Calculated properties

Q: What does r2SCAN+rVV10 give for the K-Li-Bi compound K$_2$LiBi (Cmcm, No. 63)?
A: The electron density-of-states effective mass is 0.14 m_e, the conduction band effective density of states N$_c$ at 300 K is 1.4e+18 cm^-3, the energy difference between the first and second conduction bands is 0.75 eV, the hole mass is 2.1 m_e, the hole density-of-states effective mass is 2.7 m_e and the effective DOS N$_v$ (T = 300 K) is 1.1e+20 cm^-3.

Q: What does r2SCAN+rVV10 shifted to the HSE06 gap give for Bi3CeRb3S8 (No. 166)?
A: The calculated onset–gap separation (E$_{onset}$ − E$_{gap}$) is 0.32 eV, the photon energy at which the direct absorption coefficient reaches 10 μm⁻¹ is 3.19 eV, the direct absorption coefficient at 589 nm is 0.00 per μm and the ideal solar cell efficiency for a 0.5 μm thick absorber with direct absorption only is 11.9 %.